Calculated properties

According to r2SCAN+rVV10, AgS4 (C2/m, No. 12) has a plasma energy of 2.45 eV, a root mean square (RMS) electron velocity on the Fermi surface of 5.37 ×10⁵ m/s, a product of resistivity and mean free path of 44.8 ×10⁻¹⁶ Ω m², a lowest plasma frequency ω_p of 0.59 eV, a max. plasma freq. of 3.73 eV and a ρλ along the most favorable axis of 19.1 ×10⁻¹⁶ Ω m².

At the r²SCAN level, LaPd2Sn2 (P2_1/m, No. 11) shows a plasma energy of 4.57 eV, a root mean square (RMS) electron velocity on the Fermi surface of 5.91 ×10⁵ m/s, a product of resistivity and mean free path of 14.5 ×10⁻¹⁶ Ω m², a lowest plasma frequency ω_p of 3.55 eV, a max. plasma freq. of 5.04 eV and a ρλ along the most favorable axis of 12.1 ×10⁻¹⁶ Ω m².